Computed values

Task: estimate the r2SCAN result for AgNiTe2 [R-3m].
Answer: colour parameter L* 77, a* coordinate in CIELAB color space 7, CIE b* 5 and chroma in the CIE L*a*b* colour space 8

Q: What does HSE06 give for Ta4CS5 [C2/m]?
A: The theoretical bandgap energy is 0.00 eV.

Task: estimate the r2SCAN+rVV10 result for ZnAu$_2$GeTe$_4$ [I-42m].
Answer: imaginary dielectric function ε$_2$ (interband only) at 0.5 eV 17, imaginary dielectric function ε$_2$ (interband only) at 0.75 eV 12, imaginary dielectric function ε$_2$ (interband only) at 1 eV 11, imaginary dielectric function ε$_2$ (interband only) at 1.25 eV 9.3, imaginary dielectric function ε$_2$ (interband only) at 1.5 eV 6.1 and imaginary dielectric function ε$_2$ (interband only) at 2 eV 5.0

Q: What does r2SCAN+rVV10 give for copper telluride (CuTe$_3$) [R-3m]?
A: The imaginary dielectric function ε$_2$ (interband only) at 0.5 eV is 112, the imaginary dielectric function ε$_2$ (interband only) at 0.75 eV is 111, the imaginary dielectric function ε$_2$ (interband only) at 1 eV is 85, the imaginary dielectric function ε$_2$ (interband only) at 1.25 eV is 45, the imaginary dielectric function ε$_2$ (interband only) at 1.5 eV is 35 and the imaginary dielectric function ε$_2$ (interband only) at 2 eV is 12.

Task: estimate the r2SCAN+rVV10 result for KCl2 [C2/m].
Answer: formation enthalpy -1.59 eV atom⁻¹

Q: What does r2SCAN give for RhIr$_7$ intermetallic [Fm-3m]?
A: The real part of the dielectric function at 633 nm is -23 and the Im(ε) at 633 nm is 37.

Q: What does r2SCAN give for lanthanum rhodium gold germanide (La$_2$Rh$_3$AuGe$_4$) [P-4m2]?
A: The shortest Rh–Ge distance is 2.44 Å, the shortest Au–Ge distance is 2.58 Å and the shortest La–Ge distance is 3.26 Å.

Task: estimate the r2SCAN result for La$_2$NiRh$_3$ intermetallic [R-3m].
Answer: colour parameter L* 79, a* coordinate in CIELAB color space 5, CIE b* 3 and chroma in the CIE L*a*b* colour space 6